{"compound": "amorphous InGaZnO_x (In/Ga/Zn molar ratio 1/2/1)", "system": "O atom (bonded to 2 In and 2 Zn; 3.10 Å from the defect) at an O vacancy holding one H (charge -1; as H on metal; the missing O was bonded to 1 In, 1 Ga and 1 Zn; nearest metals In at 2.0 Å, Zn at 2.1 Å, Ga at 2.6 Å, Ga at 3.2 Å and Zn at 3.5 Å)", "method": "HSE06 on r²SCAN geometries", "remark": "such values missed their lab check; a learned potential made the glass; metals trap two of the electrons, and in HSE06 such forms are almost never as stable as charge +1; includes a lasting rearrangement of the glass", "oxygen-17 quadrupolar coupling C_Q [MHz]": 1.67}
{"compound": "MoP", "space_group": "P-6m2", "system": "free-standing 1.56 nm diameter [0001] nanowire, 42 atoms per repeat, as Mo21P21, 300 K, current along the wire", "method": "PBEsol on rescaled r²SCAN geometries", "remark": "not checked against measurements; functionals differ widely on its moments; its moments gain little, and may vanish with more k-points; the k-mesh may miscount a channel", "ballistic conductance [G₀]": 14.6, "ballistic Landauer conductance per cross-sectional area G/A [×10¹⁵ S/m²]": 0.601, "ballistic conductance per area normalized to the bulk value": 0.792, "bulk-normalized conductivity (CRTA, same τ as bulk)": 0.320}
{"compound": "Ru/Cu(110) (single adatom, 3% biaxial tensile strain)", "method": "r²SCAN+rVV10", "remark": "the adatom is metastable, as it's lower once it enters or rearranges the surface", "energy change on exchange with a top-layer atom [eV]": -0.267}
{"compound": "MoSi2 (molybdenum disilicide)", "space_group": "I4/mmm, tetragonal", "system": "free-standing 0.91 nm thick (110) film, d = 4 ML, current parallel to [1-1-1], T = 300 K", "method": "PBEsol + non-self-consistent spin-orbit coupling on rescaled r²SCAN geometries", "remark": "not checked against measurements", "ballistic conductance per width G/W at -0.2 eV relative to the Fermi level [G₀/nm]": 6.61, "ballistic conductance per width G/W at -0.1 eV relative to the Fermi level [G₀/nm]": 5.65, "ballistic conductance per width G/W at +0.1 eV relative to the Fermi level [G₀/nm]": 4.56, "ballistic conductance per width G/W at +0.2 eV relative to the Fermi level [G₀/nm]": 5.11}